Computed values

3C-carborundum (F-43m), point defect Te(C), q = +1, 1 unpaired spin, without phonon-carrier scattering
functional: HSE06 (partly with r2SCAN force constants) + T-matrix and Boltzmann transport
remark: the same calculation in r2SCAN missed its lab check on dopants that give free carriers; the defect's scattering is probably a little low; leaves out scattering by the defect's spin or reorientation; may not be converged in the phonon mesh
critical defect concentration for a 10% drop in κL at room temperature: 1.5e+18 cm^-3
critical defect concentration for a 50% drop in κL at room temperature: 3.7e+19 cm^-3